Computed values

Compound; Space group; Functional; Density of states within about 0.4 eV of the Fermi energy [states/eV per atom]; Spin polarisation of the electronic states near the Fermi level [%]; max. atomic spin moment ms [Bohr magnetons]
trigonal Sr3Ti2RuO9; P-3m1; GGA-PBE; 0.198; -53.55; 1.360